Computed values

1. SrPO3F (P21/c), (001) surface, 10.3 Å film: DFT (PBEsol) electron affinity (EA) 1.88 eV
2. β-TaNO, Y(Ta), site fraction 1/8: SevenNet-l3i5 (machine-learned potential) substitution energy 0.48 eV